First-principles data

compound & symmetry & case & functional & result \\
\hline
HfZr2Se6 & P-31m, No. 162 & - & rVV10 & formation energy from the elements -1.30 eV atom⁻¹ \\
CaY2SnO6 & R3, No. 146 & biaxial ε∥ = +1.5%, (10-10) plane & MACE-MPA-0 (machine-learned potential) & total energy per atom referenced to zero strain 3.770 meV per atom; average of the two in-plane principal stresses (tension taken as positive) 2.781 GPa \\
Ru3Al5 & P-6m2 & - & optB86b-vdW & mean atomic volume 14.6 Å^3/atom \\
NiSn & P6_3/mmc, No. 194 & +1.5% uniaxial deformation along [0001], cell otherwise fixed & HSE & lowest optical-branch frequency at the BZ center (negative for an imaginary mode) 131.5 cm-1 \\
PtCuAl4 & R-3m, No. 166 & - & optB86b-vdW & formation energy from the elements -0.54 eV atom⁻¹ \\
nickel monoboride (NiB) & P6_3/mmc, No. 194 & - & revTPSS & DOS within ~0.2 eV of EF 0.553 states/eV per atom; average electron speed at the Fermi level 3.929 10⁵ m/s \\
Ba2TiGeO6 & Fm-3m & - & PET-OMat-S (machine-learned potential) & polycrystalline longitudinal sound velocity 6.733 km s⁻¹; transverse wave speed cT in a polycrystalline solid 3.944 km s⁻¹; Debye temperature (elastic) 556.5 K \\
Ba3MoO6 & R-3, No. 148 & - & HSE & mean atomic volume 18.2 Å^3/atom \\